{"formula": "Ba2Sr2ZnHgBi4", "sg": "Cm", "xc": "r2SCAN", "mixing enthalpy with respect to Cmc21 BaSrZnBi2 and Cmc21 BaSrHgBi2 [meV per atom]": 1.615}